First-principles data

Crystal	Space group	Case	Functional	Remark	Result
HCHO adsorbate on NH2/NH-terminated β-Si3N4(0001) (6.0 NH2 nm⁻², 6.0 NH nm⁻²)	-	coverage 0.67 per nm², reacted: CH4NO (with NH2 from the surface, on Si)	ωB97M-V//r2SCAN+rVV10	not checked against measurements; other products may be lower	reactive adsorption energy relative to the gas-phase molecule (negative = exothermic) -1.25 eV
amorphous oxide with a metal composition of In:Ga:Zn = 2:1:2	-	H atom (of a hydroxyl; nearest O at 0.974 and 2.18 Å; its O has Ga at 2.04 Å (which has 5 O), Ga at 2.07 Å (5 O), Zn at 2.13 Å (5 O)) at interstitial H (charge +1; as a hydroxyl; nearest metals Ga at 2.3 Å, Zn at 2.4 Å, Ga at 2.5 Å, Ga at 2.9 Å and In at 3.3 Å)	LAK on r2SCAN geometries	such values missed their lab check, which had only other elements; a learned potential made the glass; includes a lasting rearrangement of the glass	²H quadrupole coupling constant C_Q 0.271 MHz; EFG asymmetry parameter η 0.04
amorphous Al2O3 surface bearing 7.2 OH groups per nm²	-	inhibitor layer of 2,2,6,6-tetramethyl-3,5-heptanedione (enol) (bound by Hthd + OH* → C11H19O2* + H2O), A = 1.11 nm² per cell	r2SCAN+rVV10	this method missed its lab check on layers' densities and losses; one patch of a glass that a learned potential made; the slab has a lower form	saturation coverage, until sites run out or further molecules gain over 1.0 eV less than the first 1.8 molecules per nm²
low-density non-crystalline InGaZnO4 (mass density 4.75 g/cm³)	-	Zn atom (bonded to 4 O; 2.88 Å from the defect) at interstitial H (charge +1; as a hydroxyl; nearest metals Ga at 2.4 Å, Ga at 2.6 Å, Zn at 2.7 Å, Zn at 2.9 Å and In at 3.2 Å)	HSE06 on r2SCAN geometries	such values missed their lab check; a learned potential made the glass	⁶⁷Zn NMR quadrupolar coupling parameter C_Q -26.8 MHz
first transition state in the aqueous cleavage of the Si-N bond of Si(NH2)3-N(SiH3)2 (a cluster model of silicon nitride) by acetic acid	-	3 further explicit waters, etchant at 1 mol/L, associative path; at this point: Si-O forms	ωB97M-V/SMD//B3LYP-D4	-	Wiberg bond order (WBO) of the silicon–nitrogen bond to the leaving group 0.79; charge of the central Si in Knizia's intrinsic atomic orbital scheme 1.75 e; IAO atomic charge on the departing N atom -1.32 e; Wiberg bond order (WBO) of the forming silicon–oxygen bond 0.05
HF adsorbed on Al/Rh-terminated RhAl(110)	-	-	rev-vdW-DF2	this method missed its lab check	E_ads (negative if bound) -0.24 eV
the gas-phase protolysis MoO2F2 + CH3OH → MoO2(CH3O)F + HF	-	-	ωB97M-V//ωB97X-D3(BJ)	this method missed its lab check on activation energies	298 K activation enthalpy for the singlet channel measured from the separated-reactant asymptote 7.7 kJ mol⁻¹
scandium monosilicide	Cmcm	Si randomly substituted for Sc, 6.2 defects per 100 lattice sites, i.e. 12% of the Sc sublattice	r2SCAN on PBEsol geometries	many defects may have changed form on relaxing	electronic density of states at the Fermi energy, N(EF) 0.48 states/(eV atom)